Simulation summary

Calculations on CsSnBSe3 (R3, rhombohedral) with r2SCAN+rVV10 yield a crystal density of 4.43 g/cm^3, an energy relative to the most stable decomposition products of 259 meV per atom and an atomisation energy per atom of 3.59 eV/atom.

With r2SCAN, we obtain for MoFeP (Pnma, orthorhombic) a crystal density of 8.48 g/cm^3, an energy relative to the most stable decomposition products of 16 meV per atom, an atomisation energy per atom of 5.02 eV/atom and a DOS(EF) of 0.37 per eV per atom.

With r2SCAN, we obtain for BeNi2F6 (P42/mnm, tetragonal) a crystal density of 4.56 g/cm^3, an energy relative to the most stable decomposition products of 118 meV per atom and an atomisation energy per atom of 4.60 eV/atom.

Calculations on Tm4Nb2O11 (P-1, triclinic) with PBE yield a crystal density of 8.00 g/cm^3.

Calculations on NaAu2Sn (P63/mmc, hexagonal) with r2SCAN yield a crystal density of 10.48 g/cm^3, an atomisation energy per atom of 3.05 eV/atom and a DOS(EF) of 0.183 per eV per atom.

Calculations on Tl2AuNbO4 (Cm, monoclinic) with r2SCAN+rVV10 yield a crystal density of 8.63 g/cm^3, an energy relative to the most stable decomposition products of 145 meV per atom and an atomisation energy per atom of 4.86 eV/atom.

With r2SCAN, we obtain for Zn2AuGaO4 (R3m, rhombohedral) a crystal density of 7.68 g/cm^3, an energy relative to the most stable decomposition products of 208 meV per atom, an atomisation energy per atom of 3.87 eV/atom and a DOS(EF) of 0.232 per eV per atom.

Calculations on ZnHfN2 (Pmc21) with r2SCAN yield a crystal density of 8.46 g/cm^3 and an atomisation energy per atom of 5.48 eV/atom.

With r2SCAN+rVV10, we obtain for KTcAs (P4/nmm, tetragonal) a crystal density of 5.04 g/cm^3, an energy relative to the most stable decomposition products of 93 meV per atom, an atomisation energy per atom of 3.85 eV/atom and a DOS(EF) of 0.32 per eV per atom.

Calculations on Rb3Au3Bi2 (R-3m, rhombohedral) with r2SCAN yield a crystal density of 7.61 g/cm^3, an energy relative to the most stable decomposition products of -15 meV per atom and an atomisation energy per atom of 2.58 eV/atom.

With r2SCAN, we obtain for Rh2MoO6 (P42/mnm) a crystal density of 6.85 g/cm^3, an energy relative to the most stable decomposition products of -13 meV per atom, an atomisation energy per atom of 5.16 eV/atom and a DOS(EF) of 0.27 per eV per atom.

Calculations on Ca4Mn4ScO11 (P1, triclinic) with r2SCAN+U yield a crystal density of 4.28 g/cm^3 and an energy relative to the most stable decomposition products of 77 meV per atom.

Calculations on Ca2VO4 (Cmce, orthorhombic) with r2SCAN+U yield a crystal density of 3.83 g/cm^3 and an energy relative to the most stable decomposition products of 12 meV per atom.

With r2SCAN, we obtain for LuMgRuBi (F-43m, cubic) a crystal density of 10.74 g/cm^3, an energy relative to the most stable decomposition products of 421 meV per atom, an atomisation energy per atom of 3.75 eV/atom and a DOS(EF) of 0.37 per eV per atom.

With r2SCAN, we obtain for Li4Ni3CoO8 (C2/m) a crystal density of 4.94 g/cm^3, an energy relative to the most stable decomposition products of 10 meV per atom, an atomisation energy per atom of 4.58 eV/atom and a DOS(EF) of 0.25 per eV per atom.

Calculations on CsBiS2 (P21/c, monoclinic) with r2SCAN yield a crystal density of 4.46 g/cm^3, an energy relative to the most stable decomposition products of 25 meV per atom and an atomisation energy per atom of 3.09 eV/atom.

With r2SCAN+rVV10, we obtain for Zr2Br3Cl3 (Pmmn, orthorhombic) a crystal density of 3.81 g/cm^3, an energy relative to the most stable decomposition products of 8 meV per atom and an atomisation energy per atom of 4.39 eV/atom.

With r2SCAN, we obtain for KWF7 (R3, rhombohedral) a crystal density of 4.68 g/cm^3 and an atomisation energy per atom of 4.67 eV/atom.

Calculations on Ca2HgF6 (R-3m) with r2SCAN+rVV10 yield a crystal density of 5.12 g/cm^3, an energy relative to the most stable decomposition products of 89 meV per atom and an atomisation energy per atom of 4.49 eV/atom.

With PBE, we obtain for Li10Be2O7 (P-1, triclinic) a crystal density of 2.07 g/cm^3, an energy relative to the most stable decomposition products of 31 meV per atom and an atomisation energy per atom of 4.39 eV/atom.

Calculations on TlCuF3 (I4/mcm, tetragonal) with r2SCAN yield a crystal density of 7.50 g/cm^3, an energy relative to the most stable decomposition products of -32 meV per atom and an atomisation energy per atom of 3.63 eV/atom.

With r2SCAN, we obtain for Mg2Al2O5 (Pna21, orthorhombic) a crystal density of 2.71 g/cm^3 and an atomisation energy per atom of 5.85 eV/atom.

Calculations on YMoO4 (I41/a) with r2SCAN yield a crystal density of 5.55 g/cm^3, an energy relative to the most stable decomposition products of 29 meV per atom and an atomisation energy per atom of 6.43 eV/atom.

Calculations on Sc5Rh3S12 (R-3) with r2SCAN yield a crystal density of 3.77 g/cm^3 and an atomisation energy per atom of 5.16 eV/atom.